First-principles data

r2SCAN meta-GGA run on ordered Mg0.5Zn0.5TlF3 [Fm-3m] (remark: doubtful) finished: hole effective mass (harmonic mean over directions) = 1.724 m0